First-principles data

1. TiV2RuO6 (R3): DFT-LDA electronic DOS in a window of about ±0.2 eV centered on the Fermi energy 0.631 states/eV per atom, spin polarisation near the Fermi level 74.38 %, max. atomic spin moment ms 1.653 μB
2. TiMoSe4 (P-6m2), +2% uniaxial strain along [0001]: r2SCAN+rVV10 (remark: doubtful) electronic DOS in a window of about ±0.2 eV centered on the Fermi energy 0.153 states/eV per atom
3. Sr2NbWO6 (P4/m), at 8 GPa: DFT (PBEsol) electronic DOS in a window of about ±0.2 eV centered on the Fermi energy 0.236 states/eV per atom
4. AgSb3 (Pm-3m), on the lattice of AgBi3: r2SCAN meta-GGA electronic DOS in a window of about ±0.2 eV centered on the Fermi energy 0.755 states/eV per atom
5. InBSb2 (R3m), at 1 GPa: r2SCAN meta-GGA electronic DOS in a window of about ±0.2 eV centered on the Fermi energy 0.151 states/eV per atom, ⟨vF⟩ 4.354 10⁵ m/s
6. W2N (P-31m), -2% biaxial strain in the (0001) plane: DFT (PBE) electronic DOS in a window of about ±0.2 eV centered on the Fermi energy 0.681 states/eV per atom, half-trace of the in-plane stress tensor (compression negative) -3.695 GPa
7. Zr3MoN2 (Imm2): DFT (PBEsol) electronic DOS in a window of about ±0.2 eV centered on the Fermi energy 0.546 states/eV per atom
8. CoPtNi6 (P4/mmm): WC electronic DOS in a window of about ±0.2 eV centered on the Fermi energy 1.482 states/eV per atom, spin polarisation near the Fermi level -74.32 %, max. atomic spin moment ms 1.837 μB
9. NbN (Fm-3m): r2SCAN meta-GGA electronic DOS in a window of about ±0.2 eV centered on the Fermi energy 0.475 states/eV per atom, ⟨vF⟩ 8.495 10⁵ m/s, E − E(I41md) 194.9 meV atom⁻¹
10. ZrNb7 (P2/m), -2.25% biaxial strain in the (100) plane: DFT (PBEsol) electronic DOS in a window of about ±0.2 eV centered on the Fermi energy 1.472 states/eV per atom, half-trace of the in-plane stress tensor (compression negative) -2.881 GPa
11. FeTe, 2D sheet: DFT (PBEsol) (remark: doubtful) electronic DOS in a window of about ±0.2 eV centered on the Fermi energy 0.442 states/eV per atom, spin polarisation near the Fermi level -29.56 %
12. AgTlTe2 (I-4m2): DFT (PBEsol) electronic DOS in a window of about ±0.2 eV centered on the Fermi energy 0.353 states/eV per atom, ⟨vF⟩ 8.544 10⁵ m/s
13. ZrTiGe2 (Cmmm): DFT (PBEsol) electronic DOS in a window of about ±0.2 eV centered on the Fermi energy 0.494 states/eV per atom, ⟨vF⟩ 3.374 10⁵ m/s
14. IrCu5 (R-3m), at 6 GPa: optB86b-vdW electronic DOS in a window of about ±0.2 eV centered on the Fermi energy 0.586 states/eV per atom
15. VMoS4 (P-6m2): PBE+D3(BJ) electronic DOS in a window of about ±0.2 eV centered on the Fermi energy 0.302 states/eV per atom, spin polarisation near the Fermi level -37.82 %, max. atomic spin moment ms 0.678 μB
16. ZrWTi2Si4 (Pmm2): rev-vdW-DF2 electronic DOS in a window of about ±0.2 eV centered on the Fermi energy 0.565 states/eV per atom
17. CuIn (Pm-3m), on the lattice of AgIn: DFT (PBEsol) electronic DOS in a window of about ±0.2 eV centered on the Fermi energy 0.449 states/eV per atom, ⟨vF⟩ 11.02 10⁵ m/s
18. TaW2N3 (P-3m1): DFT (PBEsol) electronic DOS in a window of about ±0.2 eV centered on the Fermi energy 0.479 states/eV per atom
19. rock-salt LaAs (Fm-3m): PBE+D3(BJ) (remark: doubtful) electronic DOS in a window of about ±0.2 eV centered on the Fermi energy 0.102 states/eV per atom
20. B2 MgAg (Pm-3m): DFT-LDA electronic DOS in a window of about ±0.2 eV centered on the Fermi energy 0.276 states/eV per atom, ⟨vF⟩ 12.71 10⁵ m/s
21. TaSe2, 2D sheet: DFT-LDA electronic DOS in a window of about ±0.2 eV centered on the Fermi energy 0.807 states/eV per atom
22. GaSb (I-4m2): WC electronic DOS in a window of about ±0.2 eV centered on the Fermi energy 0.407 states/eV per atom, ⟨vF⟩ 11.79 10⁵ m/s
23. TaWC2 (C2/m), -2.25% biaxial strain in the (001) plane: DFT (PBEsol) electronic DOS in a window of about ±0.2 eV centered on the Fermi energy 0.357 states/eV per atom, strain energy Es 25.18 meV atom⁻¹, half-trace of the in-plane stress tensor (compression negative) -17.02 GPa
24. WMoN2 (Pmm2), +1% uniaxial strain along [100]: r2SCAN meta-GGA (remark: doubtful: the average over energy may be far from the value at the Fermi level itself, and can even change the other way) electronic DOS in a window of about ±0.2 eV centered on the Fermi energy 0.518 states/eV per atom